Computed values

HSE06 gives Co₂SbAsO₂ [P2₁, No. 4] a ρ of 7.683 g/cm3, a mean distance to the closest neighbouring atom of 1.962 Å, a length of lattice vector a of 5.301 Å, a unit-cell edge length b of 5.336 Å, a lattice parameter c of 5.297 Å and a conventional unit cell angle β of 90.50 deg.